Task: estimate the rev-vdW-DF2 result for the surface step cyclo-CCH2CHCHCHCHCH2CH* → cyclo-CCCH2CHCHCHCHCH2* + H* on θ-CuAl2(101) (Al/Cu termination) (remark: this method missed its lab check; the surface itself rearranges).
Answer: energy barrier for the surface reaction from the adsorbed initial state 1.43 eV

Task: estimate the optB88-vdW//rev-vdW-DF2 result for the reaction CH3CH(CH3)OH* → CH3CH(CH3)O* + H* on Ru(0001) precovered with 2.9 PF3 per nm² (1.02 nm² cell) (remark: the same calculation in rev-vdW-DF2 missed its lab check on clean surfaces' barriers).
Answer: energy barrier for the surface reaction from the adsorbed initial state 0.84 eV and ETS(covered) − ETS(clean), both relative to the gas phase -0.16 eV

Q: What does RPBE//rev-vdW-DF2 give for the reaction Si3H8* → SiH3SiHSiH3* + H* on Si-terminated tetragonal WSi2(112) precovered with 12.9 O per nm² (1.24 nm² cell) (remark: the surface itself rearranges; it may split as it lands; may include a further rebuilding of the surface; the reactant is unbound in this method, so this means little)?
A: The energy barrier for the surface reaction from the adsorbed initial state is 1.46 eV.

Task: estimate the RPBE//rev-vdW-DF2 result for the reaction SiH2Cl2* → SiH2Cl* + Cl* on Si-terminated CoSi2(111) precovered with 0.7 iPr-dad per nm² (1.49 nm² cell, iPr-dad: 1,4-diisopropyl-1,4-diazabutadiene) (remark: the reactant is unbound in this method, so this means little).
Answer: energy barrier for the surface reaction from the adsorbed initial state 0.79 eV

Task: estimate the r2SCAN+rVV10//rev-vdW-DF2 result for the reaction SiFI* → SiF* + I* on Si-terminated HfSi(210) (axes b < c < a) (remark: the same calculation in rev-vdW-DF2 missed its lab check).
Answer: energy barrier for the surface reaction from the adsorbed initial state 0.48 eV

Task: estimate the optB88-vdW//rev-vdW-DF2 result for the reaction IrCl(CO)3* → Ir(CO)3* + Cl* on Si-terminated IrSi(011) (axes b < a < c) precovered with 3.8 N(CH3)2 per nm² (simulation cell of 1.57 nm² in the surface plane) (remark: the same calculation in rev-vdW-DF2 missed its lab check on clean surfaces' barriers; it may split as it lands).
Answer: energy barrier for the surface reaction from the adsorbed initial state 0.08 eV

Task: estimate the optB88-vdW//rev-vdW-DF2 result for the elementary step Ir(CH2CHCH2)3* → Ir(CH2CHCH2)2(CH2CHCH)* + H* on O-covered Ir(111) with 7.4 preadsorbed O atoms per nm² (simulation cell of 1.61 nm² in the surface plane) (remark: the same calculation in rev-vdW-DF2 missed its lab check on clean surfaces' barriers; the barrier may be too low, as DFT didn't follow the whole path).
Answer: energy barrier for the surface reaction from the adsorbed initial state 0.99 eV

Q: What does rev-vdW-DF2 give for the reaction CHOH* → HCO* + H* on Si-terminated ZrSi2(021) (axes c < a < b) (remark: this method missed its lab check)?
A: The energy barrier for the surface reaction from the adsorbed initial state is 0.49 eV.